DFT results

Q: What does r²SCAN+rVV10 give for trigonal Tl2TeO6 in P321 (gap: HSE06, wavelength: 589, thickness: 500)?
A: The calculated Kane energy EP of the lowest direct interband transition is 0.00 eV.

Task: estimate the r²SCAN result for CuAlMo2N4 in R-3m.
Answer: cell volume per atom 10.0 Å³/atom

Q: What does r²SCAN give for monoclinic YMo4N5 in P2/c?
A: The ΔEf is -0.74 eV atom⁻¹.

Q: What does r²SCAN+rVV10 give for BiIrO3 in P6322?
A: The magnetic moment is 0.00 μB/atom.

Q: What does r²SCAN give for monoclinic VWSn2 in C2/m?
A: The maximum local moment m_max is 2.14 μB, the saturation magnetization is 0.00 T, the spin polarization ratio at the Fermi energy (absolute value) is 1 % and the energetic preference for ferromagnetism over the lowest-lying alternative ordering is -73 meV per magnetic atom.

Q: What does PBEsol give for triclinic Au5Ge3F in P1?
A: The ΔEf is -0.25 eV atom⁻¹.

Task: estimate the r²SCAN result for the orthorhombic LuMnSi(102) surface in Pnma.
Answer: surface formation energy 1.68 J/m²

Task: estimate the r²SCAN result for Ti3B5C in P-62m.
Answer: shear modulus of elasticity 244 GPa and Young's modulus (Y) 562 GPa

Task: estimate the r²SCAN result for trigonal CaMgMo2N4 in P-3m1.
Answer: density ρ 6.22 g/cc, E_hull (compound itself excluded from the hull) 13 meV/atom and cohesive energy Ec 5.34 eV atom⁻¹

Q: What does r²SCAN+rVV10 give for triclinic MgCoSb6 in P-1?
A: The density ρ is 6.42 g/cc, the E_hull (compound itself excluded from the hull) is 90 meV/atom, the cohesive energy Ec is 3.04 eV atom⁻¹ and the density of states at the Fermi energy is 0.12 per eV per atom.

Q: What does r²SCAN give for TcAu2Tl5 in P21/m?
A: The ΔEf is 0.02 eV atom⁻¹.

Q: What does r²SCAN give for the (011) surface of K3MoN3 in Cmcm?
A: The surface formation energy is 0.77 J/m².